[HSE06 hybrid DFT] BrCdHO in P6_3mc, #186: theoretical least direct gap = 2.90 eV
[r2SCAN+D4] Bi2ILaO4 in P4/mmm, #123: density = 8.00 g/cm³, energy above competing phases = -61 meV/atom
[HSE06 hybrid DFT] AgBr2Li in Pmc2_1, #26: theoretical band gap = 3.73 eV
[r2SCAN meta-GGA] PtTl2 in I4/mcm, #140: density = 14.76 g/cm³, energy above competing phases = 11 meV/atom, states at Fermi level = 0.34 per eV per atom
[the Bethe-Salpeter equation (on r2SCAN's bands)] Hg2SnCl6 in I-4: binding energy of the lowest singlet exciton by the Bethe-Salpeter equation = 0.591 eV, height of the first bright exciton above the lowest singlet = 0.000 meV, separation of the lowest singlet from the first that isn't dark = 0.000 meV, total oscillator strength of the first bright exciton = 2.26 per nm³, best-polarised oscillator strength of the first bright exciton = 6.8 per nm³, height of the lowest singlet exciton above the lowest triplet = 572.8 meV
[DD-r2SCANH with spin-orbit coupling] LaO6TaTi in P321, #150: excess of the least direct gap over the band gap by DD-r2SCANH = 0.00 eV
[r2SCAN meta-GGA] GeLiLu in P-62m, #189: volume = 19.0 Å³ per atom
[r2SCAN+rVV10] ClScTe in Cmcm, #63: formation energy = -1.88 eV per atom